Simulation summary

## Ge(100)-(2×1):H with one H per dimer atom, etch step (*Ge)2(*GeH)Ge(NH2) + H2O(g) → (*Ge)2Ge(NH2)(OH) + *GeH2 (H2O breaking the Ge-Ge dimer bond), 1.28 nm² cell
r2SCAN+rVV10 results
d(Ge–O) of the new bond in the product: 1.81 Å
d(Ge–H) of the new bond in the product: 1.52 Å